[DFT (r2SCAN)] MgAl2O4 (P3m1), (11-20) surface, ending in half a plane of AlO2 over MgAlO2: surface energy γ = 2.21 J/m² [observed: MgAl2O4 (spinel, Fd-3m): mean surface energy = 1.8 J/m² (surface enthalpy, average over faces, derived indirectly, oxide melt solution calorimetry)]
[DFT (r2SCAN)] AlGeLa (I4_1md, #109), dilute Y impurity (remark: it replaces La; with a chemical potential of -2.07 eV for the replaced atom): ΔH_sol (elemental solute reference) = -1.65 eV
[hybrid DFT (HSE06)] Mo3O12Rb2Zr(100) slab (C2/c, #15), outermost layer O, subsurface O and Rb, from the bulk band edges: electron affinity (EA) = 3.09 eV
[hybrid DFT (HSE06)] GaInO4Zn (P2/m, #10), H–vacancy complex (H_i–V_In), an ordered alloy (remark: the host may rearrange around v_In–H_i(+1); the host may rearrange around v_In–H_i(0)): metastable transition level ε(+/0) measured from the VBM = 1.43 eV, metastable transition level ε(+/0) measured down from the CBM = 1.55 eV
[r²SCAN with HSE06 band edges] berlinite-type GaO4P, substitutional Mg impurity at the Ga site (remark: further charges may be stable): transition level ε(0/-) measured from the VBM = 2.24 eV, transition level ε(0/-) measured down from the CBM = 4.44 eV
[DFT (r2SCAN)] AsPSnZn(011) slab (I2_12_12_1, #24), outermost layer half a layer of As, subsurface Zn: surface energy γ = 0.88 J/m²
[hybrid DFT (HSE06)] CaO3Si-walstromite, Si vacancy, site 2i at 0.27 0.77 0.98 (remark: further charges may be stable): free-to-bound emission linewidth at 300 K (hole capture in charge state -2) = 0.97 eV
[r²SCAN with HSE06 band edges] HfNb3O6 (R-3, #148), substitutional C impurity at the O site, site 18f at 0.02 0.2 0.67: unpaired electron number in the q = +2 state = 0.00, unpaired electron number in the q = +1 state = 1, unpaired electron number in the q = 0 state = 0.00, unpaired electron number in the q = -1 state = 1, unpaired electron number in the q = -2 state = 0.00
[r²SCAN+rVV10 with HSE06 band edges] CsGaSe3 (P2_1/c, #14), Ga vacancy (remark: further charges may be stable): free-to-bound emission linewidth at 300 K (electron capture in charge state 0) = 0.48 eV
[DFT (r2SCAN)] ordered Sc3.5Ga1.5N(100) slab (Cmmm, #65), outermost layer Sc7Ga3N2, subsurface Sc7Ga3N2: surface energy γ = 1.36 J/m²
[hybrid DFT (HSE06)] pseudowollastonite-type BaGeO3, interstitial H: transition level ε(+/-) measured from the VBM = 4.13 eV, transition level ε(+/-) measured down from the CBM = 1.29 eV
[r²SCAN+U] MnO2Rb(110) slab (P-1, #2), outermost layer Rb, subsurface Rb and Rb, from the bulk band edges: electron affinity (EA) = -0.31 eV